Calculated properties

Cl8NpSn2 (space group C2/m) | r2SCAN+rVV10 | in-plane electron effective mass 11 m₀ | electron effective mass mn* (density of states) 7.8 m₀ | Nc at room temperature 5.5e+20 per cm³ | E(next same-spin CB) − E(lowest CB) 0.00 eV | opposite-spin CB edge relative to the overall CB minimum 0.59 eV | effective mass (holes) 2.2 m₀
C8H8Ag2N6O11Zn (space group P-1) | r2SCAN+rVV10 | in-plane electron effective mass 36 m₀ | electron effective mass mn* (density of states) 8.0 m₀ | Nc at room temperature 5.7e+20 per cm³ | energy separation to the next conduction band 0.09 eV | effective mass (holes) 19 m₀ | in-plane hole mass 19 m₀
LiUBr4 (space group C2/m) | r2SCAN+rVV10 | in-plane electron effective mass 1.4 m₀ | electron effective mass mn* (density of states) 1.8 m₀ | Nc at room temperature 6.3e+19 per cm³ | E(next same-spin CB) − E(lowest CB) 0.45 eV | DOS effective mass m*_DOS (holes) 22 m₀ | valence band effective density of states Nv at room temperature 2.5e+21 per cm³
Br4ORbU (space group C2/m) | r2SCAN+rVV10 | in-plane electron effective mass 18 m₀ | electron effective mass mn* (density of states) 13 m₀ | Nc at room temperature 1.2e+21 per cm³ | E(next same-spin CB) − E(lowest CB) 0.04 eV | DOS effective mass m*_DOS (holes) 31 m₀ | valence band effective density of states Nv at room temperature 4.3e+21 per cm³
Se4SnZr (space group Imm2) | r2SCAN+rVV10 | in-plane electron effective mass 0.27 m₀ | electron effective mass mn* (density of states) 3.0 m₀ | Nc at room temperature 1.3e+20 per cm³ | energy separation to the next conduction band 0.46 eV | effective mass (holes) 0.60 m₀ | in-plane hole mass 1.0 m₀
H3SeTl (space group P21/c) | r2SCAN+rVV10 | in-plane electron effective mass 0.50 m₀ | electron effective mass mn* (density of states) 1.9 m₀ | Nc at room temperature 6.5e+19 per cm³ | energy separation to the next conduction band 0.27 eV | effective mass (holes) 1.8 m₀ | in-plane hole mass 1.9 m₀
Ca5MnCl12 (space group C2/m) | r2SCAN+U+rVV10 | in-plane electron effective mass 2.6 m₀ | electron effective mass mn* (density of states) 4.8 m₀ | Nc at room temperature 2.6e+20 per cm³ | E(next same-spin CB) − E(lowest CB) 0.00 eV | opposite-spin CB edge relative to the overall CB minimum 0.25 eV | DOS effective mass m*_DOS (holes) 20 m₀
Br4OPbV (space group C2) | r2SCAN+U+rVV10 | in-plane electron effective mass 2.7 m₀ | electron effective mass mn* (density of states) 8.4 m₀ | Nc at room temperature 6.1e+20 per cm³ | E(next same-spin CB) − E(lowest CB) 0.02 eV | effective mass (holes) 3.4 m₀ | in-plane hole mass 4.0 m₀
lithium tellurite (Li2TeO3) (space group P-1) | r2SCAN+rVV10 | in-plane electron effective mass 0.95 m₀ | electron effective mass mn* (density of states) 1.2 m₀ | Nc at room temperature 3.3e+19 per cm³ | energy separation to the next conduction band 0.51 eV | effective mass (holes) 4.8 m₀ | in-plane hole mass 4.1 m₀
C8H6FKO3 (space group P21/c) | r2SCAN+rVV10 | in-plane electron effective mass 2.2 m₀ | electron effective mass mn* (density of states) 2.8 m₀ | Nc at room temperature 1.2e+20 per cm³ | energy separation to the next conduction band 0.13 eV | effective mass (holes) 14 m₀ | in-plane hole mass 9.1 m₀
Br8Hg2KSn (space group P-1) | r2SCAN+rVV10 | in-plane electron effective mass 7.1 m₀ | electron effective mass mn* (density of states) 8.5 m₀ | Nc at room temperature 6.2e+20 per cm³ | E(next same-spin CB) − E(lowest CB) 0.71 eV | effective mass (holes) 8.5 m₀ | in-plane hole mass 7.8 m₀
BF6InSr (space group P1) | r2SCAN+rVV10 | in-plane electron effective mass 0.81 m₀ | electron effective mass mn* (density of states) 1.4 m₀ | Nc at room temperature 4.3e+19 per cm³ | energy separation to the next conduction band 1.71 eV | effective mass (holes) 4.1 m₀ | in-plane hole mass 2.8 m₀
Br2IRh (space group C2/m) | r2SCAN+rVV10 | in-plane electron effective mass 2.1 m₀ | electron effective mass mn* (density of states) 5.6 m₀ | Nc at room temperature 3.3e+20 per cm³ | energy separation to the next conduction band 0.00 eV | effective mass (holes) 1.6 m₀ | in-plane hole mass 1.5 m₀
C12H12BIN8Pb (space group P-1) | r2SCAN+rVV10 | in-plane electron effective mass 4.5 m₀ | electron effective mass mn* (density of states) 4.9 m₀ | Nc at room temperature 2.7e+20 per cm³ | energy separation to the next conduction band 0.08 eV | effective mass (holes) 4.3 m₀ | in-plane hole mass 8.5 m₀
BaSb2F12 (space group P-1) | r2SCAN+rVV10 | in-plane electron effective mass 0.82 m₀ | electron effective mass mn* (density of states) 0.79 m₀ | Nc at room temperature 1.8e+19 per cm³ | energy separation to the next conduction band 0.89 eV | effective mass (holes) 24 m₀ | in-plane hole mass 18 m₀
Mg5Al(OH)13·4H2O (space group P1) | r2SCAN+rVV10 | in-plane electron effective mass 1.2 m₀ | electron effective mass mn* (density of states) 1.0 m₀ | Nc at room temperature 2.6e+19 per cm³ | energy separation to the next conduction band 1.03 eV | effective mass (holes) 2.8 m₀ | in-plane hole mass 1.9 m₀
BrF4Ge2 (space group C2) | r2SCAN+rVV10 | in-plane electron effective mass 0.81 m₀ | electron effective mass mn* (density of states) 0.79 m₀ | Nc at room temperature 1.8e+19 per cm³ | energy separation to the next conduction band 0.87 eV | effective mass (holes) 3.9 m₀ | in-plane hole mass 3.2 m₀
C15H10AgN5O4 (space group P21) | r2SCAN+rVV10 | in-plane electron effective mass 4.8 m₀ | electron effective mass mn* (density of states) 6.5 m₀ | Nc at room temperature 4.2e+20 per cm³ | energy separation to the next conduction band 0.00 eV | effective mass (holes) 6.3 m₀ | in-plane hole mass 4.2 m₀
AgHgI2 (space group P-1) | r2SCAN+rVV10 | in-plane electron effective mass 0.90 m₀ | electron effective mass mn* (density of states) 1.5 m₀ | Nc at room temperature 4.4e+19 per cm³ | energy separation to the next conduction band 1.44 eV | effective mass (holes) 1.1 m₀ | in-plane hole mass 0.96 m₀
F7KO4Re2 (space group P2/c) | r2SCAN+rVV10 | in-plane electron effective mass 4.3 m₀ | electron effective mass mn* (density of states) 5.8 m₀ | Nc at room temperature 3.5e+20 per cm³ | energy separation to the next conduction band 0.00 eV | effective mass (holes) 5.8 m₀ | in-plane hole mass 11 m₀
V(C4O4)F·2H2O (space group P21/c) | r2SCAN+U+rVV10 | in-plane electron effective mass 27 m₀ | electron effective mass mn* (density of states) 14 m₀ | Nc at room temperature 1.3e+21 per cm³ | E(next same-spin CB) − E(lowest CB) 0.00 eV | effective mass (holes) 3.7 m₀ | in-plane hole mass 2.4 m₀
Ca2Br3Cl (space group C2/m) | r2SCAN+rVV10 | in-plane electron effective mass 0.76 m₀ | electron effective mass mn* (density of states) 1.7 m₀ | Nc at room temperature 5.5e+19 per cm³ | energy separation to the next conduction band 0.24 eV | effective mass (holes) 1.7 m₀ | in-plane hole mass 2.8 m₀
BiNO6Se (space group C2/c) | r2SCAN+rVV10 | in-plane electron effective mass 5.3 m₀ | electron effective mass mn* (density of states) 5.2 m₀ | Nc at room temperature 3e+20 per cm³ | energy separation to the next conduction band 0.00 eV | effective mass (holes) 3.1 m₀ | in-plane hole mass 3.7 m₀
I4NpRb (space group P-1) | r2SCAN+rVV10 | in-plane electron effective mass 11 m₀ | electron effective mass mn* (density of states) 11 m₀ | Nc at room temperature 8.9e+20 per cm³ | E(next same-spin CB) − E(lowest CB) 0.01 eV | opposite-spin CB edge relative to the overall CB minimum 0.78 eV | effective mass (holes) 4.4 m₀
strontium phosphinate (Sr(H2PO2)2) (space group C2/c) | r2SCAN+rVV10 | in-plane electron effective mass 1.6 m₀ | electron effective mass mn* (density of states) 3.0 m₀ | Nc at room temperature 1.3e+20 per cm³ | energy separation to the next conduction band 0.00 eV | effective mass (holes) 3.6 m₀ | in-plane hole mass 3.5 m₀
BrCr2IS2 (space group Pmm2) | r2SCAN+rVV10 | in-plane electron effective mass 0.48 m₀ | electron effective mass mn* (density of states) 2.8 m₀ | Nc at room temperature 1.2e+20 per cm³ | E(next same-spin CB) − E(lowest CB) 0.01 eV | opposite-spin CB edge relative to the overall CB minimum 1.05 eV | effective mass (holes) 1.3 m₀
AsSbTe3 (space group Pnma) | r2SCAN+rVV10 | in-plane electron effective mass 0.20 m₀ | electron effective mass mn* (density of states) 1.0 m₀ | Nc at room temperature 2.6e+19 per cm³ | energy separation to the next conduction band 0.00 eV | effective mass (holes) 0.22 m₀ | in-plane hole mass 0.18 m₀
Te3V2 (space group C2/m) | r2SCAN+rVV10 | in-plane electron effective mass 3.0 m₀ | electron effective mass mn* (density of states) 8.7 m₀ | Nc at room temperature 6.4e+20 per cm³ | E(next same-spin CB) − E(lowest CB) 0.11 eV | effective mass (holes) 0.59 m₀ | in-plane hole mass 0.43 m₀
MnTa2S6 (space group C2/m) | r2SCAN+rVV10 | in-plane electron effective mass 1.9 m₀ | electron effective mass mn* (density of states) 4.9 m₀ | Nc at room temperature 2.8e+20 per cm³ | E(next same-spin CB) − E(lowest CB) 0.17 eV | effective mass (holes) 3.5 m₀ | in-plane hole mass 2.5 m₀
GeTe4V (space group Cmc21) | r2SCAN+rVV10 | in-plane electron effective mass 1.1 m₀ | electron effective mass mn* (density of states) 1.9 m₀ | Nc at room temperature 6.5e+19 per cm³ | E(next same-spin CB) − E(lowest CB) 0.05 eV | effective mass (holes) 1.1 m₀ | in-plane hole mass 0.73 m₀
AuF6Pd2 (space group C2/m) | r2SCAN+rVV10 | in-plane electron effective mass 5.7 m₀ | electron effective mass mn* (density of states) 15 m₀ | Nc at room temperature 1.5e+21 per cm³ | E(next same-spin CB) − E(lowest CB) 0.16 eV | effective mass (holes) 2.4 m₀ | in-plane hole mass 3.0 m₀
SrCd2Br6 (space group C2/m) | r2SCAN+rVV10 | in-plane electron effective mass 0.37 m₀ | electron effective mass mn* (density of states) 0.40 m₀ | Nc at room temperature 6.4e+18 per cm³ | energy separation to the next conduction band 0.67 eV | effective mass (holes) 2.1 m₀ | in-plane hole mass 2.3 m₀